r2SCAN meta-GGA predicts that Mn8BC3 [P422] has a formation enthalpy of 0.29 eV atom⁻¹.
DFT (PBEsol) gives MnAgF6 [R-3] (remark: doubtful) a formation enthalpy of -1.86 eV atom⁻¹.